Crystal	System	Functional	Remark	per-cell infrared absorption intensity for light polarized normal to the surface [km/mol]
α-cristobalite SiO2(101) with 4.9 single silanols per nm²	band of the Hf-N stretch of N bonded to two C and Hf (mixed with the skeletal bend at N bonded to two C and Hf; symmetric N-C stretch of CH3 bonded to N; one mode per cell) at the reacting site before the step O-Hf(C5H5)(NMe2)(OH)* + H2O → O-Hf(C5H5)(OH)2* + HNMe2 (earlier: HfCp(NMe2)3 binds at O-H and loses NMe2 as HNMe2, then H2O replaces the grafted group's NMe2 with OH, releasing HNMe2), 1.6 nm² cell	r2SCAN+rVV10	not checked against measurements	1.8